DFT results

LDA gives B20 FeSi (+3% biaxial strain in (001), no Poisson relaxation) (remark: doubtful: the gap is so narrow that the bands may be crossed or inverted) a computed band gap of 0.10 eV. As measured, unstrained FeSi (cubic, P213) has a band gap of 0.06 eV (approximate, below 100 K; gap closes at higher temperature).
HSE06+D3(BJ) predicts that TeO2 in C2/c has a computed band gap of 3.85 eV. As measured, TeO2 (amorphous) has an optical gap of 3.79 eV (bulk glass).
GLLB-SC predicts that BaMg2SbBi in P3m1 has a computed band gap of 1.67 eV.
vdW-DF2 gives Mo3S2Se4 in P-3m1 a computed band gap of 0.00 eV.
HSE06 gives W5Sc in P2/m a computed band gap of 0.00 eV.
LDA predicts that Ga2SeS in R3m (-1% isotropic strain within the (0001) plane) has a computed band gap of 1.28 eV.
PBEsol predicts that AlB3As4 in R3m (at 10 GPa) has a computed band gap of 0.00 eV.
HSE06+D3(BJ) gives I8BrCl3 in P1 (-1.5% isotropic strain within the (100) plane) a computed band gap of 2.34 eV.
HSE06 predicts that PbGe13 in I-4m2 has a computed band gap of 0.00 eV.
DD-r²SCANH predicts that CaBa2S3 in Immm has a computed band gap of 3.67 eV.
rMS-RPBEl predicts that SbB3P2As2 in P3m1 has a computed band gap of 0.00 eV.
SG4 gives InCuSi2O6 in R32 a computed band gap of 0.00 eV.